Calculations on Ca2Zn5Ge (space group #63) with r2SCAN meta-GGA yield a resistivity × MFP, worst axis of 23.0 ×10⁻¹⁶ Ω m².

Calculations on V6CrNi (space group #65) with r2SCAN meta-GGA yield a resistivity × MFP, worst axis of 14.4 ×10⁻¹⁶ Ω m² and a current spin polarization of -5 %.

Calculations on La2Zn (space group I4/mmm) with r2SCAN meta-GGA yield a resistivity × MFP, worst axis of 22.2 ×10⁻¹⁶ Ω m² and a current spin polarization of 5 %.

With r2SCAN+rVV10, we obtain for La5CuBi3 (space group #193) a resistivity × MFP, worst axis of 51.2 ×10⁻¹⁶ Ω m² and a current spin polarization of 28 %.

Calculations on FeCo2Ir (space group #123) with r2SCAN meta-GGA yield a resistivity × MFP, worst axis of 7.73 ×10⁻¹⁶ Ω m² and a current spin polarization of 19 %.

Calculations on U2Pt2In (space group P4/mbm) with r2SCAN meta-GGA yield a resistivity × MFP, worst axis of 27.7 ×10⁻¹⁶ Ω m².

Calculations on Pd3PtSb2 (space group #36) with r2SCAN meta-GGA yield a resistivity × MFP, worst axis of 32.5 ×10⁻¹⁶ Ω m².

With r2SCAN meta-GGA, we obtain for Ni4Pt5 (space group #1) a resistivity × MFP, worst axis of 14.1 ×10⁻¹⁶ Ω m² and a current spin polarization of 41 %.

With r2SCAN meta-GGA, we obtain for BaPd2SbP (space group #139) a resistivity × MFP, worst axis of 101 ×10⁻¹⁶ Ω m².

Calculations on Mn5Ga6 (space group C2/m) with r2SCAN meta-GGA yield a resistivity × MFP, worst axis of 23.0 ×10⁻¹⁶ Ω m².

Calculations on ZrNiB4 (space group #55) with r2SCAN meta-GGA yield a resistivity × MFP, worst axis of 23.4 ×10⁻¹⁶ Ω m².

Calculations on Sc2Ru5ZnB2 (space group #127) with r2SCAN meta-GGA yield a resistivity × MFP, worst axis of 23.0 ×10⁻¹⁶ Ω m².